Cl_i point defect near the SiO2-on-Si3N4 interface, host a-SiO2, depth from interface 2: 2.5 Å, bonded neighbors: 1 N at q = +1, 1 Si at q = -1 by r²SCAN (remark: one site in one model; shallow levels aren't counted) => stable charge state at the a-Si3N4 VBM 0.00 e, q at EF = E_CBM of amorphous Si3N4 -1 e